Calculated properties

rSCAN run on Sb3AsO6 [P21] finished: harmonic mean of the directional hole effective masses = 1.387 mₑ
PBE run on lead diiodide [P42/mnm], (001) surface plane, 9.5 Å film (remark: doubtful: it includes the strain energy of another functional's geometry) finished: γ_surf = 0.10 J/m2
PBE run on NbVC2 [P-6m2] (remark: doubtful: it includes the strain energy of another functional's geometry) finished: ΔEf = -0.11 eV atom⁻¹
PBE run on MoTa2 [Fmmm], (001) surface plane, 20.4 Å film finished: γ_surf = 2.49 J/m2
PBEsol run on CuSnPF [P4/mmm] finished: average DOS within approximately ±0.4 eV of the Fermi level = 0.173 states/eV per atom
PBE run on Li2Na2B2O5 [P1] finished: crystallographic density Dx = 2.312 g/cc, mean nearest-neighbour distance = 1.649 Å, a-axis length = 6.095 Å, lattice parameter b = 6.422 Å, c lattice constant = 6.515 Å, average distance from Na to its 4 nearest neighbors = 2.378 Å
SevenNet-0 (machine-learned potential) run on YSc2N3 [P-3m1] finished: Hill-averaged shear modulus GH = 102.7 GPa, isotropic Young's modulus in the Voigt–Reuss–Hill (VRH) scheme = 261.2 GPa, elastic constant C11 = 326.2 GPa, elastic constant C12 = 127.3 GPa, elastic constant C13 = 119.5 GPa, elastic constant C33 = 328.4 GPa
r2SCAN run on BaPtSi3 [I4mm], neutral C interstitial, 25-atom cell finished: average DOS within approximately ±0.4 eV of the Fermi level = 0.313 states/eV per atom
PBEsol run on PtSeTe [P3m1], neutral Pt on the Se site, 27-atom cell finished: mean outward NN displacement Δr around the defect = -0.026 Å, largest displacement of a host atom = 0.165 Å
PBE run on ZrO2 [P42/nmc], (101) surface, 5.9 Å film (remark: doubtful: it includes the strain energy of another functional's geometry) finished: γ_surf = 0.88 J/m2 [lab value: ZrO2 (tetragonal, P42/nmc): mean surface energy = 0.9 J/m² (nanostructure, surface enthalpy, nanocrystalline samples, area from XRD crystallite size, oxide melt solution calorimetry)]
PBE run on Si5C3, sheet (remark: doubtful: the cell and its end members may not have kept one structure) finished: mixing energy relative to isostructural C and Si sheets = 260.9 meV per atom
PBEsol run on Al5P3As2 [Imm2], (100) surface plane, 3.9 Å film finished: VBM depth below vacuum = 5.90 eV
PBEsol run on Ga3AsSb2 [Pm], Ge at the Ga position (site 3 of 6), 1 in 12 (remark: doubtful) finished: substitution energy E_sub = 0.73 eV
WC run on digallium triselenide, slab model of the (010) surface, about 12 Å thick, with Te for the outermost Se finished: VBM depth below vacuum = 4.98 eV
r2SCAN+D3(BJ) run on Mg3SbBi [P3m1], Li substituting for Mg (next to 3 Bi and 3 Sb), under -0.8% of biaxial strain in the (0001) plane, 1 in 18 finished: computed largest gap near EF = 0.516 eV, computed HOMO-LUMO energy gap ΔEHL = 0.000 eV
PBE run on NiCoF4 [Cmmm], (010) surface plane, 6.7 Å film finished: largest on-site spin moment = 2.713 μ_B, average DOS within approximately ±0.2 eV of the Fermi level = 0.675 states/eV per atom, spin polarization around the Fermi energy = -100 %
PBEsol run on rock-salt NaBr [Fm-3m], (110) surface, 12.5 Å film finished: mean nearest-neighbour distance = 2.895 Å, film thickness (nucleus to nucleus) = 10.60 Å, shortest interatomic contact = 2.845 Å
LDA run on Pd2GeSi [Pmc21], (010) surface plane, 18.8 Å film finished: average DOS within approximately ±0.2 eV of the Fermi level = 0.386 states/eV per atom
PBEsol run on HfZrN2 [P4/mmm], (110) surface, 11.3 Å film finished: mean nearest-neighbour distance = 2.218 Å, film thickness (nucleus to nucleus) = 9.246 Å, shortest interatomic contact = 2.145 Å
PBEsol run on manganese monoarsenide [Pnma], (001) surface plane, 6.0 Å film finished: work function = 4.88 eV
vdW-DF-C09 run on NaLaTe2 [R-3m], (10-10) surface, 6.6 Å film (remark: doubtful: it includes the strain energy of another functional's geometry) finished: γ_surf = 0.73 J/m2
HSE06@PBE run on Mo4S3Se4Te [Pm], neutral Te on the Se site (site 1 of 4), 24-atom cell finished: computed largest gap near EF = 1.082 eV, computed HOMO-LUMO energy gap ΔEHL = 1.082 eV
PBEsol run on Nb2YLaO8 [C2], neutral interstitial Li atom, 24-atom cell (remark: doubtful) finished: total spin magnetic moment of the cell = 0.001 μ_B, largest on-site spin moment = 0.002 μ_B
PBEsol run on marcasite-type ruthenium diarsenide, neutral Ru vacancy, 24-atom cell, Ru-rich (remark: doubtful: it includes the strain energy of another functional's geometry) finished: formation energy = 2.79 eV